Calculated properties

formula & symmetry & case & functional & lowest Γ-point phonon frequency excluding acoustic modes (imaginary reported as negative) [1/cm] \\
\hline
tetragonal NiCuAl2 & P4/mmm & at the lattice parameters of PtCuAl2 & DFT-PBEsol & 107.1 \\
tetragonal HfNbC2 & I41/amd & - & PET-OMAD-S (machine-learned potential) & 159.7 \\
β1-trinickel silicide & - & +1.6% uniaxial deformation along [111] & GFN1-xTB (tight binding) & -73.50 \\
Hf2Li & I4/mmm & - & DFT (r2SCAN) & 130.4 \\